Simulation summary

1. aqueous-phase [Zn(C3H5O3)(H2O)5]+, octahedral, singlet, ligand bound by 1 carboxyl O, protonated at alcohol O; ligand, in any protonation state: L-lactate: ωB97M-V/SMD//B3LYP-D4 with no outer waters intrinsic atomic orbital charge on Zn 1.57 e, intrinsic atomic orbital charge on the L-lactate ligand -0.8 e, mean intrinsic atomic orbital charge per water ligand 0.05 e, intrinsic atomic orbital charge on the most positive H 0.434 e
2. molybdenum silicide Mo5Si3 (No. 140), C incorporated on the Si sublattice, Si on Wyckoff site 8h: LAK + defect scattering theory (remark: not checked against measurements) residual resistivity in the dilute limit (averaged over directions) 35.0 μΩ cm per at.%
3. wurtzite Al0.67Sc0.33N alloyed with Ga at 25% of the cation sites, 0 GPa, Al20Sc16Ga12N48 quasirandom supercell, single configuration: r²SCAN+rVV10 effective coordination number of Al 4.0, mean bond length of Al 1.905 Å, effective coordination number of Ga 4.0, mean bond length of Ga 1.963 Å, effective coordination number of Sc 4.0, mean bond length of Sc 2.075 Å
4. perovskite (SrTiO3)_4 cell with Gd occupying 2 of the Sr positions and 1 more left vacant, most stable configuration found, stress-free, Pm symmetry, pseudocubic setting (a ≤ b ≤ c): r²SCAN+rVV10 (remark: this method missed its lab check; the cell is polar, so this may be a frozen ferroelectric's response; omits the quantum motion that keeps real SrTiO3 non-polar) soft-mode frequency along a 156 cm-1, soft-mode frequency along b 182 cm-1, soft-mode frequency along c 129 cm-1, soft-mode share of the ionic permittivity along a 0.15, soft-mode share of the ionic permittivity along b 0.14, soft-mode share of the ionic permittivity along c 0.43
5. a-SiO2 with a surface OH coverage of 4.1 per nm², (1-ethyl-1,4-cyclohexadiene)(ethylbenzene)ruthenium adsorbed, 1.45 nm² supercell: r²SCAN+rVV10 (remark: one patch of a glass that a learned potential made; the reference surface relaxed to a lower form; the slab has a lower form) shortest distance from the molecule's Ru to the surface's H 2.38 Å, elongation of the molecule's most stretched Ru-C bond on adsorption 5 %, net Bader charge of the adsorbed molecule 0.13 e
6. Hf5Rh2In4 (Pbam), r2SCAN structure, axes c < a < b: HSE06 hybrid DFT product ρλ of resistivity and mean free path (constant mean free path, along a) 83.2 ×10⁻¹⁶ Ω m², product ρλ of resistivity and mean free path (constant mean free path, along b) 243 ×10⁻¹⁶ Ω m², product ρλ of resistivity and mean free path (constant mean free path, along c) 15.1 ×10⁻¹⁶ Ω m², product ρλ of resistivity and mean free path (constant mean free path, from the conductivity's mean over directions) 36.4 ×10⁻¹⁶ Ω m²
7. SiH3(NMe2) adsorbed on Si(100)-(2×1), with one F on each dimer atom, coverage 0.85 per nm², reacted: split into SiC2H8NF (with F from the surface, unbound) and H (on Si), 1 Si-H bond opened: rev-vdW-DF2//r²SCAN+rVV10 (remark: not checked against measurements; other products may be lower) reactive adsorption energy from the gas (negative if exothermic) -1.10 eV
8. amorphous Al2O3 with 7.2 OH per nm², reaction C2H3O2* + H2 → AcOH + H* at a full inhibitor layer of acetic acid (bound by AcOH + OH* → C2H3O2* + H2O; 5.4 per nm²), 1.11 nm² cell, gas at 10 Pa: transition-state theory on r²SCAN+rVV10 (remark: this method missed its lab check on layers' densities and losses; one patch of a glass that a learned potential made; the loss may only thin the layer; the reference surface relaxed to a lower form; the slab has a lower form) log10 of the net rate per site in s⁻¹, ignoring competing reactions (150 °C) -16.1, log10 of the net rate per site in s⁻¹, ignoring competing reactions (250 °C) -11.7, log10 of the net rate per site in s⁻¹, ignoring competing reactions (350 °C) -8.9, log10 of the net rate per site in s⁻¹, ignoring competing reactions (450 °C) -7.1